La<sub>2</sub>SbO (P4/nmm) was studied in linear response in r2SCAN, where its λ equals 0.44.

Within linear response in r2SCAN, Nb<sub>5</sub>TiC<sub>5</sub> (C2/m) is found to have a λ of 0.48.

La<sub>4</sub>P<sub>3</sub>Br (R-3m) was studied in linear response in r2SCAN, where its λ equals 0.47.

Within linear response in PBEsol, GaCa<sub>2</sub>Si<sub>3</sub> (Imm2) is found to have a λ of 0.57.

Within linear response in r2SCAN, Hf4N3 (C2/m) is found to have a λ of 0.48.

CuScSi (P-62m) was studied in linear response in r2SCAN, where its λ equals 0.12.

Ga<sub>4</sub>CoSr (Pmma) was studied in linear response in r2SCAN, where its λ equals 0.44.

Within linear response in r2SCAN, MgDy<sub>2</sub>Si<sub>2</sub> (P4/mbm) is found to have a λ of 0.22.

CaRhAs2 (Pnma) was studied in linear response in r2SCAN, where its λ equals 0.43.

Within linear response in r2SCAN, InY<sub>3</sub>N<sub>2</sub> (P6<sub>3</sub>/mmc) is found to have a λ of 0.57.

AlTi<sub>6</sub>Ge (P-6m2) was studied in linear response in r2SCAN, where its λ equals 0.47.

Ga<sub>2</sub>CuSc<sub>3</sub> (P-3m1) was studied in linear response in r2SCAN, where its λ equals 0.38.

Tm3Os (Pnma) was studied in linear response in r2SCAN, where its λ equals 0.40.

YCoAl2 (Cmcm) was studied in linear response in r2SCAN, where its λ equals 0.44.

Within linear response in r2SCAN, gamma''-Ni<sub>3</sub>Nb is found to have a λ of 0.18.

Within linear response in r2SCAN, Al<sub>2</sub>ZnTi (P4/mmm) is found to have a λ of 0.15.